Calculated properties

(10-1)-oriented monoclinic CuO surface (C2/c) / r²SCAN+U+rVV10 / E_surf: 1.65 J/m²
In4SnSe4 (I-4) / r²SCAN+rVV10 / total magnetic moment per atom: 0.00 μ_B/atom